crystal; case; functional; remark; vertical IP [eV]; AIE [eV]; vertical electron affinity [eV]; electron affinity (adiabatic) [eV]; negative-ion vertical detachment energy [eV]
gaseous MoF2Cl; name: chlorodifluoromolybdenum; ωB97M-V//ωB97X-D3(BJ); not checked against measurements; 9.68; 9.28; 1.24; 1.69; 2.62